Formula; Symmetry; Case; Method; Remark; Result; expt.
Sn2AsBr; Pmn21; +1% biaxial strain in the (010) plane; LDA; -; hole mass (harmonic mean over directions) 0.316 m_e; -
Cd4SeTe3; Pmm2; -4.5% biaxial strain in the (100) plane; WC; -; hole mass (harmonic mean over directions) 0.135 m_e; -
Li2TaNbO6; Fm-3m; at 5 GPa; mBJ; doubtful; hole mass (harmonic mean over directions) 1.698 m_e; -
ordered Mg0.25Zn0.75O; P3m1; +0.8% biaxial strain in the (0001) plane; r²SCAN; -; "hole mass (harmonic mean over directions) 0.762 m_e; energy relative to the unstrained cell 1.060 meV/atom; mean in-plane stress, positive in tension 1.799 GPa"; -
ZnTe; P63mc; -; GLLB-SC; -; hole mass (harmonic mean over directions) 0.217 m_e; ZnTe (zincblende, F-43m): hole mass 0.68 m_e (300 K)
2H-CuInO2; -; -; GGA-PBEsol; doubtful; hole mass (harmonic mean over directions) 2.610 m_e; -
Bi2Te3; R-3m; -; optB86b-vdW; doubtful: the gap is so narrow that the bands may be inverted; hole mass (harmonic mean over directions) 0.057 m_e; hole mass 0.21 m_e (300 K)
ZrSi2O6; C222; on the lattice of GeSi2O6; GLLB-SC; -; hole mass (harmonic mean over directions) 2.363 m_e; -
BaPbCl6; R-3m; -; WC; -; hole mass (harmonic mean over directions) 1.585 m_e; -
Li4AsH; I41/a; -; PW91; -; hole mass (harmonic mean over directions) 0.951 m_e; -
CsKAgSbCl6; F-43m; -; GGA-PBE; -; hole mass (harmonic mean over directions) 0.421 m_e; -
ordered Hf0.5Zr0.5Cl4; P2; +1.5% biaxial strain in the (001) plane; PBE+D3(BJ); doubtful; hole mass (harmonic mean over directions) 2.160 m_e; -